Relaxed structures from a DFT study of Re on Zr's site in HfZrO4 (P21)

They can include metastable forms and reference structures, such as a clean host or a free molecule. Learned potentials proposed many of the starting structures, and made any amorphous part.

A periodic cell (Hf32O128ReZr31, charge -5), relaxed in r2SCAN with forces of up to 0.11 eV/Å left:
192
Lattice="10.1016 -10.1551 -0.0009 -10.1016 -10.1551 0.0009 -10.097 0 -10.5312" pbc="T T T"
Hf -8.946 -10.048 -10.363
Hf -13.971 -5.07 -10.376
Hf -8.906 -5.04 -10.355
Hf -13.929 -15.242 -10.341
Hf -13.981 -10.151 -10.337
Hf -3.878 -10.184 -10.345
Hf -19.043 -10.13 -10.308
Hf -8.873 -15.318 -10.166
O -7.948 -17.251 -9.928
O -2.915 -6.945 -9.894
O -7.958 -1.998 -9.941
O -12.932 -11.937 -9.842
O -2.831 -11.948 -9.845
O -7.885 -11.711 -9.848
O -12.972 -6.884 -9.817
O -7.897 -6.865 -9.844
O -10.517 -16.454 -9.354
O -5.067 -13.909 -9.408
O -0.277 -8.947 -9.395
O -10.23 -13.868 -9.316
O -15.37 -8.888 -9.303
O -5.26 -8.887 -9.343
O -10.323 -8.815 -9.309
O -10.281 -3.793 -9.33
O -5.234 -3.817 -9.334
O -5.291 -16.483 -9.182
O -0.204 -11.443 -9.151
O -15.326 -11.439 -9.131
O -5.228 -11.423 -9.061
O -10.295 -11.34 -9.142
O -10.28 -6.31 -9.132
O -5.236 -6.343 -9.124
O -7.595 -13.979 -8.915
O -12.96 -14.521 -8.641
O -2.844 -14.548 -8.605
O -2.897 -9.462 -8.595
O -13.014 -9.428 -8.595
O -7.953 -9.364 -8.594
O -7.942 -4.412 -8.585
O -18.108 -9.974 -8.547
Re -8.843 -16.8 -8.063
Zr -13.922 -12.717 -8.076
Zr -8.911 -12.582 -8.106
Zr -8.911 -7.557 -8.059
Zr -3.823 -7.617 -8.083
Zr -8.871 -2.474 -8.1
Zr -3.861 -12.71 -8.049
Zr -14.033 -7.555 -8.049
Zr -6.583 -15.417 -7.728
Zr -11.114 -15.283 -7.719
Zr -16.359 -10.167 -7.699
Zr -11.299 -10.093 -7.72
Zr -6.234 -10.115 -7.738
Zr -1.08 -10.061 -7.749
Zr -6.208 -5.051 -7.728
Zr -11.26 -5.043 -7.729
O -7.077 -17.376 -7.182
O -12.251 -11.95 -7.194
O -2.127 -11.987 -7.2
O -12.261 -6.913 -7.196
O -7.192 -6.887 -7.187
O -2.143 -6.939 -7.195
O -7.111 -1.976 -7.211
O -7.238 -11.873 -7.13
O -9.916 -8.835 -6.673
O -4.881 -8.85 -6.67
O -9.877 -3.781 -6.684
O -4.835 -3.805 -6.669
O -9.838 -13.857 -6.639
O -4.772 -13.883 -6.588
O -14.897 -8.878 -6.618
O -4.861 -16.473 -6.468
O -4.855 -11.363 -6.458
O 0.242 -11.421 -6.493
O -9.924 -11.345 -6.461
O 0.164 -8.908 -6.542
O -9.896 -6.318 -6.473
O -4.829 -6.324 -6.469
O -14.934 -11.426 -6.446
O 0.109 -6.323 -6.29
O -2.155 -14.504 -5.954
O -2.231 -9.417 -5.973
O -2.178 -4.288 -5.962
O -7.176 -14.441 -5.941
O 2.941 -9.557 -5.879
O -12.279 -9.414 -5.941
O -7.254 -9.359 -5.95
O -7.206 -4.375 -5.938
Hf -6.177 -12.666 -5.455
Hf -1.162 -12.665 -5.476
Hf -6.189 -17.816 -5.424
Hf -11.255 -12.676 -5.444
Hf -1.168 -7.661 -5.418
Hf -11.279 -7.588 -5.44
Hf -6.205 -7.58 -5.438
Hf -6.208 -2.538 -5.426
Hf -8.88 -15.222 -5.154
Hf -3.896 -15.191 -5.127
Hf -13.971 -10.157 -5.083
Hf -8.911 -10.132 -5.094
Hf -3.877 -10.138 -5.096
Hf 1.159 -10.11 -5.119
Hf -3.83 -5.057 -5.112
Hf -8.921 -5.046 -5.109
O -2.858 -17.033 -4.579
O 2.2 -11.984 -4.583
O -7.884 -11.933 -4.56
O -2.841 -11.944 -4.573
O -7.899 -6.857 -4.575
O -2.842 -6.86 -4.553
O 2.226 -6.887 -4.583
O -2.838 -1.793 -4.554
O -0.183 -13.934 -4.097
O -10.283 -8.858 -4.076
O -5.247 -8.867 -4.062
O -5.219 -3.805 -4.078
O -0.186 -3.785 -4.065
O -5.246 -13.94 -4.034
O -0.207 -8.861 -3.993
O 4.871 -8.903 -4.018
O -5.214 -16.488 -3.865
O -0.192 -16.472 -3.905
O -10.267 -11.405 -3.864
O -5.211 -11.41 -3.855
O -0.191 -11.389 -3.888
O -5.222 -6.34 -3.885
O 4.876 -11.427 -3.834
O -0.146 -6.329 -3.795
O -2.872 -19.585 -3.352
O -2.88 -14.504 -3.356
O 2.15 -14.522 -3.351
O -7.932 -14.522 -3.343
O -7.946 -9.457 -3.325
O 2.149 -9.457 -3.321
O -2.891 -9.432 -3.336
O -2.879 -4.369 -3.332
Zr -3.857 -17.755 -2.795
Zr -8.9 -12.674 -2.814
Zr -3.846 -12.679 -2.796
Zr 1.176 -12.66 -2.816
Zr -8.924 -7.568 -2.803
Zr -3.871 -7.587 -2.799
Zr 1.204 -7.585 -2.791
Zr -3.881 -2.536 -2.763
Zr -6.213 -15.206 -2.476
Zr -1.149 -15.194 -2.473
Zr -11.277 -10.143 -2.465
Zr -6.238 -10.149 -2.456
Zr -1.177 -10.115 -2.453
Zr -6.238 -5.079 -2.484
Zr -1.153 -5.046 -2.473
Zr 3.863 -10.173 -2.424
O -7.164 -12.024 -1.956
O -7.152 -6.982 -1.977
O -2.148 -17.041 -1.945
O -2.151 -11.953 -1.927
O 2.878 -12.025 -1.898
O -2.156 -6.893 -1.917
O 2.91 -6.886 -1.933
O -2.149 -1.84 -1.931
O 0.122 -13.869 -1.467
O -4.843 -13.956 -1.397
O -9.926 -8.86 -1.434
O -4.851 -8.894 -1.397
O 5.227 -8.883 -1.399
O 0.165 -8.825 -1.383
O -4.882 -3.826 -1.44
O 0.208 -3.785 -1.403
O 0.255 -16.46 -1.286
O -4.845 -16.49 -1.215
O -9.898 -11.398 -1.206
O -4.836 -11.418 -1.198
O 0.199 -11.354 -1.202
O -4.829 -6.349 -1.231
O 0.201 -6.31 -1.174
O 5.207 -11.443 -1.149
O 2.87 -14.599 -0.747
O -2.193 -14.471 -0.713
O -7.22 -9.497 -0.679
O -2.205 -9.393 -0.683
O 7.865 -9.447 -0.743
O 2.825 -9.338 -0.722
O 2.891 -4.378 -0.702
O -2.184 -4.329 -0.697
Hf -1.144 -17.779 -0.204
Hf -6.203 -12.707 -0.176
Hf -1.137 -12.681 -0.176
Hf -6.225 -7.641 -0.181
Hf -1.19 -7.57 -0.162
Hf 3.898 -7.59 -0.174
Hf -1.158 -2.515 -0.16
Hf 3.745 -12.823 -0.048

A periodic cell (Hf32O128ReZr31, charge -4, atomic moments summing to 1 μB), relaxed in r2SCAN with forces of up to 0.39 eV/Å left:
192
Lattice="10.1016 -10.1551 -0.0009 -10.1016 -10.1551 0.0009 -10.097 0 -10.5312" pbc="T T T"
Hf -8.948 -10.052 -10.363
Hf -13.961 -5.071 -10.371
Hf -8.906 -5.04 -10.35
Hf -13.932 -15.245 -10.339
Hf -13.982 -10.152 -10.339
Hf -3.888 -10.184 -10.343
Hf -19.048 -10.14 -10.309
Hf -8.904 -15.284 -10.215
O -7.881 -17.117 -9.875
O -2.924 -6.948 -9.888
O -7.962 -1.995 -9.935
O -2.848 -11.96 -9.839
O -12.939 -11.939 -9.839
O -7.891 -11.72 -9.847
O -12.96 -6.882 -9.819
O -7.899 -6.866 -9.839
O -5.101 -13.946 -9.382
O -0.275 -8.955 -9.404
O -10.533 -16.47 -9.347
O -10.241 -13.87 -9.306
O -15.374 -8.89 -9.304
O -5.262 -8.892 -9.338
O -10.323 -8.821 -9.306
O -10.285 -3.796 -9.324
O -5.231 -3.82 -9.333
O -5.25 -16.492 -9.161
O -15.33 -11.444 -9.131
O -5.234 -11.437 -9.059
O -0.212 -11.448 -9.146
O -10.297 -11.347 -9.14
O -10.277 -6.311 -9.13
O -5.235 -6.346 -9.116
O -7.597 -13.989 -8.91
O -12.958 -14.52 -8.636
O -2.847 -14.54 -8.605
O -18.105 -9.959 -8.553
O -2.896 -9.46 -8.596
O -13.014 -9.438 -8.594
O -7.954 -9.371 -8.593
O -7.943 -4.41 -8.581
Re -8.864 -16.825 -8.096
Zr -13.93 -12.716 -8.073
Zr -8.91 -12.591 -8.102
Zr -8.91 -7.56 -8.055
Zr -3.822 -7.619 -8.075
Zr -8.877 -2.478 -8.095
Zr -3.856 -12.705 -8.047
Zr -14.001 -7.579 -8.044
Zr -6.424 -15.32 -7.753
Zr -11.13 -15.254 -7.72
Zr -16.361 -10.179 -7.703
Zr -11.295 -10.098 -7.718
Zr -6.238 -10.119 -7.735
Zr -1.085 -10.06 -7.748
Zr -6.212 -5.056 -7.723
Zr -11.258 -5.042 -7.731
O -7.101 -17.2 -7.169
O -12.254 -11.957 -7.19
O -2.137 -11.973 -7.193
O -12.249 -6.911 -7.196
O -7.193 -6.89 -7.181
O -2.133 -6.918 -7.193
O -7.119 -1.97 -7.202
O -7.245 -11.877 -7.129
O -4.884 -8.862 -6.669
O -9.918 -8.839 -6.668
O -9.889 -3.781 -6.675
O -4.834 -3.807 -6.664
O -9.836 -13.871 -6.633
O -4.866 -13.928 -6.65
O -14.926 -8.874 -6.63
O -4.833 -16.485 -6.471
O -9.931 -11.352 -6.46
O 0.238 -11.419 -6.492
O 0.151 -8.909 -6.543
O -9.898 -6.316 -6.466
O -4.828 -6.331 -6.463
O -14.942 -11.425 -6.443
O -4.857 -11.392 -6.449
O 0.171 -6.323 -6.324
O -7.238 -14.465 -5.968
O -2.187 -14.478 -5.966
O -2.24 -9.399 -5.97
O -2.171 -4.296 -5.955
O 2.911 -9.493 -5.908
O -12.294 -9.405 -5.947
O -7.256 -9.366 -5.947
O -7.21 -4.373 -5.934
Hf -6.208 -12.674 -5.454
Hf -1.163 -12.659 -5.469
Hf -6.208 -17.793 -5.431
Hf -11.269 -12.668 -5.442
Hf -11.276 -7.59 -5.435
Hf -6.209 -7.583 -5.435
Hf -1.156 -7.646 -5.435
Hf -6.213 -2.542 -5.419
Hf -8.915 -15.184 -5.08
Hf -3.89 -15.203 -5.121
Hf -13.983 -10.148 -5.085
Hf -8.918 -10.132 -5.095
Hf -3.882 -10.141 -5.098
Hf 1.152 -10.101 -5.121
Hf -3.833 -5.059 -5.106
Hf -8.922 -5.047 -5.101
O -2.854 -17.02 -4.576
O 2.202 -11.966 -4.579
O -7.901 -11.944 -4.558
O -2.849 -11.944 -4.57
O -7.898 -6.857 -4.566
O -2.838 -6.86 -4.552
O 2.223 -6.86 -4.56
O -2.843 -1.786 -4.551
O -5.249 -13.944 -4.06
O -0.192 -13.935 -4.088
O -10.287 -8.859 -4.076
O -5.248 -8.867 -4.06
O -5.222 -3.804 -4.068
O 4.859 -8.889 -4.03
O -0.213 -8.85 -3.995
O -0.195 -3.774 -4.046
O -5.217 -16.486 -3.866
O -0.19 -16.473 -3.892
O -10.277 -11.401 -3.86
O -5.23 -11.411 -3.854
O -0.193 -11.386 -3.887
O -5.221 -6.338 -3.879
O 4.873 -11.421 -3.832
O -0.153 -6.314 -3.81
O -2.882 -19.579 -3.354
O -2.887 -14.507 -3.354
O 2.15 -14.513 -3.351
O -7.935 -14.503 -3.331
O -7.948 -9.458 -3.325
O -2.899 -9.437 -3.334
O 2.145 -9.446 -3.327
O -2.884 -4.367 -3.328
Zr -3.866 -17.754 -2.794
Zr -8.913 -12.653 -2.791
Zr -3.854 -12.675 -2.8
Zr 1.174 -12.656 -2.812
Zr -8.922 -7.574 -2.799
Zr -3.865 -7.589 -2.803
Zr 1.202 -7.583 -2.788
Zr -3.887 -2.531 -2.759
Zr -6.214 -15.212 -2.47
Zr -1.159 -15.196 -2.468
Zr -11.29 -10.141 -2.467
Zr -6.238 -10.141 -2.452
Zr -1.181 -10.116 -2.454
Zr -6.239 -5.071 -2.479
Zr -1.164 -5.045 -2.46
Zr 3.853 -10.166 -2.426
O -7.161 -6.965 -1.958
O -2.154 -17.04 -1.942
O -7.178 -11.999 -1.941
O -2.158 -11.957 -1.924
O 2.873 -12.013 -1.895
O -2.155 -6.891 -1.916
O 2.908 -6.884 -1.926
O -2.155 -1.84 -1.925
O -4.851 -13.953 -1.405
O 0.132 -13.883 -1.442
O -9.938 -8.862 -1.438
O -4.857 -8.886 -1.392
O 5.222 -8.882 -1.401
O 0.163 -8.83 -1.383
O -4.882 -3.82 -1.422
O 0.203 -3.782 -1.395
O 0.252 -16.468 -1.27
O -4.85 -16.487 -1.211
O -9.908 -11.398 -1.204
O -4.843 -11.413 -1.196
O 0.192 -11.359 -1.202
O -4.829 -6.345 -1.221
O 0.202 -6.311 -1.177
O 5.199 -11.441 -1.147
O 2.85 -14.566 -0.76
O -2.196 -14.472 -0.708
O -7.244 -9.445 -0.674
O -2.207 -9.395 -0.684
O 7.854 -9.449 -0.742
O 2.821 -9.339 -0.719
O 2.89 -4.376 -0.7
O -2.182 -4.33 -0.693
Hf -1.162 -17.79 -0.201
Hf -6.207 -12.711 -0.173
Hf -1.149 -12.674 -0.175
Hf -6.201 -7.629 -0.181
Hf -1.184 -7.575 -0.161
Hf 3.893 -7.593 -0.168
Hf -1.163 -2.516 -0.152
Hf 3.745 -12.811 -0.05

A periodic cell (Hf32O128ReZr31, charge -3), relaxed in r2SCAN:
192
Lattice="10.1016 -10.1551 -0.0009 -10.1016 -10.1551 0.0009 -10.097 0 -10.5312" pbc="T T T"
Hf -19.032 -10.184 -10.369
Hf -13.962 -10.166 -10.376
Hf -3.841 -10.16 -10.352
Hf -8.914 -10.125 -10.362
Hf -13.989 -5.103 -10.358
Hf -13.951 -15.239 -10.342
Hf -8.97 -15.194 -10.314
Hf -8.908 -5.053 -10.345
O -2.889 -11.994 -9.864
O -2.884 -6.922 -9.864
O -7.973 -1.984 -9.949
O -7.857 -16.834 -9.763
O -12.952 -11.961 -9.832
O -7.883 -11.903 -9.839
O -12.919 -6.869 -9.817
O -7.885 -6.879 -9.831
O -5.243 -13.976 -9.352
O -10.429 -16.373 -9.279
O -10.289 -13.868 -9.311
O -15.25 -8.919 -9.332
O -5.232 -8.892 -9.334
O -0.157 -8.87 -9.308
O -10.273 -8.85 -9.324
O -10.296 -3.804 -9.329
O -5.238 -3.811 -9.335
O -15.365 -11.43 -9.167
O -0.289 -11.445 -9.202
O -5.196 -16.523 -9.09
O -10.28 -11.366 -9.138
O -5.226 -11.427 -9.113
O -10.262 -6.329 -9.115
O -5.231 -6.346 -9.118
O -12.992 -14.538 -8.599
O -2.881 -14.529 -8.602
O -7.936 -14.408 -8.615
O -2.857 -9.464 -8.608
O -12.952 -9.448 -8.618
O -7.93 -9.434 -8.599
O -7.95 -4.399 -8.583
Re -8.408 -18.269 -8.372
O 1.818 -10.158 -8.416
Zr -13.981 -12.675 -8.064
Zr -3.843 -12.692 -8.063
Zr -8.923 -12.629 -8.061
Zr -8.899 -7.588 -8.06
Zr -3.84 -7.619 -8.076
Zr -8.897 -2.458 -8.106
Zr -13.955 -7.614 -8.046
Zr -6.288 -15.251 -7.759
Zr -16.43 -10.105 -7.763
Zr -11.23 -15.258 -7.735
Zr -11.274 -10.12 -7.723
Zr -6.215 -10.141 -7.731
Zr -1.065 -10.075 -7.73
Zr -6.228 -5.057 -7.724
Zr -11.261 -5.043 -7.737
O -7.205 -17.046 -7.218
O -12.258 -11.958 -7.198
O -7.201 -11.951 -7.178
O -2.144 -11.977 -7.198
O -12.237 -6.895 -7.182
O -7.187 -6.917 -7.184
O -2.163 -6.927 -7.198
O -7.141 -1.969 -7.21
O -4.875 -13.96 -6.682
O -9.906 -13.903 -6.673
O -14.955 -8.851 -6.656
O -9.904 -8.855 -6.659
O -4.848 -8.884 -6.668
O -9.893 -3.776 -6.679
O -4.856 -3.802 -6.668
O 0.313 -8.849 -6.614
O -14.942 -11.401 -6.479
O -9.905 -11.383 -6.462
O -4.837 -11.415 -6.463
O 0.202 -11.407 -6.471
O -9.884 -6.321 -6.463
O -4.842 -6.34 -6.451
O -4.849 -16.489 -6.449
O 0.049 -6.211 -6.339
O -7.251 -14.483 -5.961
O -2.191 -14.479 -5.969
O -12.302 -9.389 -5.959
O -7.238 -9.402 -5.954
O -2.152 -9.416 -5.98
O -2.224 -4.288 -5.964
O 2.94 -9.522 -5.868
O -7.215 -4.382 -5.933
Hf -6.237 -17.774 -5.472
Hf -6.213 -12.692 -5.452
Hf -1.158 -12.677 -5.46
Hf -11.284 -12.682 -5.447
Hf -11.263 -7.593 -5.435
Hf -6.204 -7.605 -5.429
Hf -1.124 -7.596 -5.445
Hf -6.208 -2.532 -5.444
Hf -8.938 -15.224 -5.101
Hf -3.881 -15.224 -5.11
Hf -13.996 -10.132 -5.108
Hf -8.917 -10.141 -5.085
Hf -3.837 -10.144 -5.11
Hf 1.177 -10.126 -5.096
Hf -8.913 -5.057 -5.095
Hf -3.857 -5.073 -5.089
O -2.835 -17.014 -4.562
O 2.196 -11.994 -4.577
O -7.894 -11.946 -4.576
O -2.829 -11.945 -4.571
O -7.884 -6.875 -4.556
O -2.823 -6.86 -4.552
O 2.202 -6.884 -4.571
O -2.854 -1.78 -4.568
O -5.236 -13.951 -4.075
O -0.187 -13.946 -4.074
O -10.287 -8.867 -4.063
O -5.222 -8.88 -4.076
O 4.864 -8.859 -4.051
O -5.238 -3.806 -4.062
O -0.199 -3.793 -4.067
O -0.196 -8.867 -4.034
O -5.22 -16.489 -3.863
O -0.18 -16.483 -3.882
O -10.281 -11.407 -3.876
O -5.208 -11.42 -3.882
O -0.169 -11.409 -3.866
O 4.869 -11.406 -3.866
O -5.229 -6.352 -3.839
O -0.151 -6.339 -3.791
O -2.887 -19.587 -3.345
O 2.151 -14.551 -3.322
O -7.941 -14.526 -3.326
O -2.885 -14.521 -3.348
O -7.935 -9.457 -3.322
O 2.154 -9.453 -3.32
O -2.883 -9.45 -3.344
O -2.884 -4.359 -3.333
Zr -3.852 -17.748 -2.794
Zr -8.916 -12.678 -2.807
Zr -3.854 -12.683 -2.807
Zr 1.2 -12.681 -2.804
Zr -8.915 -7.587 -2.797
Zr -3.876 -7.605 -2.771
Zr 1.202 -7.598 -2.782
Zr -3.877 -2.528 -2.803
Zr -6.225 -15.221 -2.472
Zr -1.173 -15.213 -2.471
Zr -6.205 -10.162 -2.484
Zr -11.28 -10.13 -2.463
Zr -1.165 -10.129 -2.47
Zr 3.881 -10.129 -2.465
Zr -1.179 -5.066 -2.455
Zr -6.241 -5.109 -2.413
O -7.169 -12.035 -1.972
O -2.134 -17.049 -1.918
O -2.148 -11.972 -1.932
O 2.899 -11.969 -1.93
O -7.212 -6.979 -1.869
O -2.155 -6.909 -1.91
O 2.919 -6.916 -1.925
O -2.167 -1.826 -1.933
O -4.856 -13.964 -1.412
O 0.159 -13.931 -1.406
O -9.905 -8.858 -1.402
O -4.859 -8.905 -1.409
O 0.195 -8.869 -1.391
O 5.254 -8.876 -1.399
O -4.875 -3.81 -1.408
O 0.188 -3.799 -1.401
O -9.915 -11.415 -1.251
O -4.842 -16.493 -1.201
O 0.243 -16.472 -1.247
O -4.822 -11.436 -1.23
O 0.209 -11.4 -1.202
O 5.242 -11.416 -1.199
O -4.868 -6.357 -1.168
O 0.206 -6.333 -1.169
O -2.2 -14.474 -0.702
O 2.825 -14.458 -0.714
O -7.175 -9.588 -0.662
O -2.182 -9.409 -0.701
O 2.863 -9.394 -0.697
O 7.926 -9.432 -0.693
O -2.206 -4.352 -0.693
O 2.884 -4.388 -0.695
Hf -6.211 -12.706 -0.19
Hf -1.17 -12.668 -0.175
Hf 3.875 -12.695 -0.167
Hf -1.163 -7.599 -0.158
Hf 3.901 -7.604 -0.164
Hf -1.181 -2.534 -0.178
Hf -1.109 -17.728 -0.138
Hf -6.343 -7.742 -0.032

A periodic cell (Hf16O64ReZr15, atomic moments summing to 2.9 μB), relaxed in r2SCAN with forces of up to 0.17 eV/Å left:
96
Lattice="-0.0046 0 10.5321 10.0993 0 5.2652 -0.0023 10.1551 5.266" pbc="T T T"
O 2.173 0.704 1.936
Re 1.27 2.38 2.449
O 2.846 3.189 3.346
O 0.244 1.3 3.863
O 5.259 1.261 3.879
O 0.176 6.357 3.863
O 0.199 3.819 4.017
O 2.883 0.695 4.584
O 7.925 0.719 4.598
O 2.836 5.814 4.561
Hf 3.861 2.519 5.111
Hf 1.155 5.076 5.412
Hf 1.182 0.005 5.451
O 7.189 3.237 5.938
O 2.188 3.277 5.971
O 2.206 8.379 5.976
O 4.847 1.262 6.482
O 9.937 1.32 6.524
O 4.848 6.341 6.458
O 4.841 3.804 6.678
O 2.156 0.71 7.204
O 7.204 0.697 7.207
O 2.144 5.783 7.183
O 7.199 5.764 7.175
Zr 6.219 2.548 7.733
Zr 1.165 2.559 7.727
Zr 1.18 7.626 7.73
Zr 6.243 7.597 7.733
Zr 8.936 5.069 8.043
Zr 3.867 0.002 8.075
Zr 8.916 0.019 8.075
Zr 3.844 5.08 8.073
Zr 3.912 10.135 8.095
O 2.873 3.235 8.646
O 7.927 3.245 8.603
O 2.894 8.304 8.611
O 7.942 8.325 8.604
O 0.178 1.28 9.148
O 5.218 6.34 9.124
O 0.169 6.36 9.133
O 5.23 1.27 9.151
O 0.205 3.818 9.286
O 5.231 3.803 9.337
O 0.192 8.906 9.337
O 5.246 8.877 9.347
O 7.928 0.738 9.844
O 2.833 5.793 9.844
O 7.886 5.823 9.823
O 2.845 0.733 9.852
Hf 8.935 2.564 10.341
Hf 3.865 2.534 10.378
Hf 3.865 7.6 10.371
Hf 8.913 7.615 10.357
Hf 1.154 0.005 10.682
Hf 6.229 0 10.71
Hf 1.129 5.067 10.728
Hf 6.219 5.074 10.692
Hf 6.229 10.152 10.718
O 7.242 3.272 11.228
O 7.242 8.344 11.235
O 2.199 8.358 11.238
O 2.153 3.244 11.309
O 4.845 1.261 11.749
O 9.902 1.287 11.73
O 4.844 6.337 11.73
O 9.897 6.364 11.729
O 4.849 3.801 11.933
O 9.897 3.824 11.904
O 9.915 8.912 11.933
O 4.866 8.877 11.95
O 7.197 5.775 12.449
O 7.202 0.712 12.465
O 2.143 5.792 12.45
Zr 6.222 2.55 12.998
Zr 1.175 7.633 13.001
Zr 6.227 7.611 13.007
Zr 8.91 0.016 13.336
Zr 3.831 5.07 13.322
Zr 8.912 5.099 13.326
O 7.925 3.261 13.881
O 2.888 8.323 13.883
O 7.941 8.328 13.872
O 5.21 6.334 14.386
O 5.186 3.799 14.594
O 0.191 8.893 14.601
O 5.244 8.882 14.613
O 7.879 5.826 15.093
Hf 8.921 2.572 15.63
Hf 3.869 7.611 15.632
Hf 8.923 7.627 15.626
Hf 6.203 5.063 15.96
O 7.254 8.362 16.501
O 9.904 6.387 17.004
O 9.783 3.877 17.082
O 4.879 8.875 17.212
O 9.919 8.909 17.206

A periodic cell (Hf16O64ReZr15, charge -5), relaxed in r2SCAN with forces of up to 0.69 eV/Å left:
96
Lattice="-0.0046 0 10.5321 10.0993 0 5.2652 -0.0023 10.1551 5.266" pbc="T T T"
O 2.054 0.252 1.969
Zr 3.948 0.009 2.741
Re 2.412 2.188 2.67
O 2.449 3.884 3.825
O 0.177 6.399 3.752
O 5.384 1.229 3.953
O 0.147 1.282 3.968
O 2.746 0.814 4.432
O 7.931 0.699 4.577
Hf 3.839 2.527 4.942
Hf 1.091 0.068 5.424
Hf 1.325 4.961 5.353
Hf 6.242 0.009 5.461
O 7.187 3.235 5.931
O 2.174 8.279 5.896
O 2.255 3.207 6.123
O 9.825 1.216 6.438
O 4.874 6.367 6.42
O 4.798 1.285 6.454
O 4.876 3.858 6.692
O 2.139 0.703 7.194
O 7.191 0.707 7.201
O 2.178 5.74 7.178
O 7.212 5.77 7.165
Zr 6.183 2.558 7.737
Zr 1.23 7.622 7.662
Zr 6.25 7.595 7.717
Zr 1.209 2.563 7.81
Zr 9.009 0.097 8.041
Zr 8.955 5.033 8.047
Zr 3.876 0.062 8.053
Zr 3.853 5.049 8.102
O 7.883 3.229 8.59
O 2.952 8.223 8.561
O 7.952 8.332 8.567
O 2.874 3.259 8.772
O 5.215 1.271 9.118
O 5.216 6.332 9.069
O 0.163 6.364 9.061
O 0.194 1.292 9.171
O 0.218 8.898 9.295
O 5.261 8.868 9.343
O 0.244 3.821 9.354
O 5.254 3.808 9.356
O 10.015 3.983 9.528
O 7.898 0.748 9.798
O 2.824 5.835 9.83
O 7.859 5.891 9.778
O 2.828 0.773 9.914
Hf 3.852 7.616 10.343
Hf 8.95 7.582 10.338
Hf 8.938 2.545 10.373
Hf 3.817 2.501 10.594
Hf 1.121 0.004 10.737
Hf 6.242 5.083 10.664
Hf 1.146 5.093 10.78
O 7.262 8.343 11.203
O 2.217 8.466 11.172
O 7.313 3.32 11.266
O 2.318 3.564 11.495
O 9.949 6.308 11.647
O 4.929 6.389 11.634
O 5.077 1.234 11.664
O 9.882 1.304 11.801
O 5.013 3.873 11.909
O 9.883 8.839 11.917
O 4.869 8.909 11.941
O 9.986 3.788 12.026
O 7.263 0.678 12.444
O 7.268 5.814 12.43
O 2.201 6.02 12.392
Zr 6.199 2.537 13.023
Zr 6.233 7.609 12.972
Zr 1.187 7.707 12.979
Zr 3.729 4.923 13.252
Zr 8.948 5.064 13.286
Zr 8.916 0.041 13.366
O 7.951 3.238 13.892
O 2.885 8.45 13.852
O 7.935 8.356 13.853
O 5.241 6.336 14.342
O 5.273 8.901 14.543
O 5.237 3.82 14.572
O 0.186 8.906 14.592
O 7.901 5.816 15.08
O 2.827 6.047 15.086
Hf 3.892 7.645 15.573
Hf 8.938 7.619 15.555
Hf 8.954 2.577 15.692
Hf 6.204 5.084 15.943
Hf 6.29 10.115 15.909
O 7.272 8.313 16.468
O 9.928 6.433 16.954
O 9.757 3.926 17.067
O 4.911 8.874 17.146
O 9.9 8.94 17.161

A periodic cell (Hf16O64ReZr15, charge -4, atomic moments summing to 1 μB), relaxed in r2SCAN with forces of up to 0.32 eV/Å left:
96
Lattice="-0.0046 0 10.5321 10.0993 0 5.2652 -0.0023 10.1551 5.266" pbc="T T T"
Zr 3.757 0.059 2.734
O 2.99 3.197 3.27
O 0.19 6.437 3.84
O 5.271 1.311 3.864
O 0.208 1.317 3.97
O 0.057 3.981 4.173
O 2.874 5.743 4.534
O 2.914 0.69 4.623
O 7.932 0.755 4.566
Hf 3.887 2.557 5.042
Hf 6.237 0.031 5.406
Hf 1.151 0.095 5.41
Hf 1.163 5.132 5.423
O 2.108 8.158 5.814
O 2.192 3.267 5.94
O 7.193 3.254 5.929
O 4.847 6.348 6.431
O 4.87 1.284 6.453
O 9.996 1.339 6.481
O 4.824 3.814 6.646
O 2.141 0.716 7.213
O 7.252 0.713 7.163
O 2.132 5.751 7.211
O 7.191 5.787 7.185
O 1.755 10.09 7.428
Zr 1.188 2.609 7.736
Zr 6.207 2.564 7.742
Zr 6.193 7.646 7.705
Zr 1.192 7.738 7.675
Zr 3.896 0.007 8.018
Zr 9.029 0.121 8.049
Zr 8.962 5.07 8.045
Zr 3.843 5.062 8.11
O 7.95 3.229 8.565
O 2.965 8.2 8.557
O 7.921 8.367 8.559
O 2.888 3.183 8.686
O 0.206 1.34 9.143
O 5.238 1.251 9.108
O 0.162 6.433 9.1
O 5.21 6.374 9.095
O 5.305 3.847 9.264
O 0.244 3.877 9.296
O 0.182 8.931 9.302
O 5.252 8.924 9.294
O 2.945 0.483 9.836
O 7.908 0.751 9.801
O 2.837 5.847 9.821
O 7.862 5.862 9.808
Hf 8.983 2.586 10.321
Hf 3.869 7.639 10.325
Hf 8.898 7.644 10.307
Hf 6.234 0.011 10.644
Hf 3.633 2.348 10.563
Hf 6.21 5.048 10.659
Hf 1.115 5.19 10.737
O 7.293 3.304 11.224
O 7.194 8.336 11.17
O 2.176 8.407 11.172
O 2.28 3.677 11.335
O 4.966 1.24 11.717
O 4.851 6.336 11.676
O 9.883 6.39 11.713
O 9.894 1.353 11.783
O 9.778 8.899 11.818
O 4.921 3.794 11.938
O 4.867 8.89 11.9
O 9.938 3.862 11.964
O 7.236 0.715 12.426
O 7.213 5.792 12.445
Re 1.844 2.026 12.539
O 2.133 5.964 12.452
Zr 6.251 2.562 12.994
Zr 6.245 7.62 12.965
Zr 1.154 7.734 12.959
Zr 3.785 5.049 13.234
Zr 8.927 0.088 13.327
Zr 8.936 5.132 13.31
O 2.924 8.297 13.802
O 7.939 8.36 13.829
O 7.973 3.274 13.878
O 5.203 6.345 14.335
O 5.275 8.873 14.54
O 0.169 8.955 14.516
O 5.265 3.842 14.581
O 7.882 5.86 15.082
Hf 3.881 7.595 15.558
Hf 8.904 7.683 15.581
Hf 8.985 2.621 15.663
Hf 6.218 5.077 15.961
Hf 1.168 10.137 15.96
O 7.215 8.356 16.465
O 9.722 4.001 17.007
O 9.875 6.496 17.008
O 4.805 8.882 17.123
O 9.879 8.996 17.133
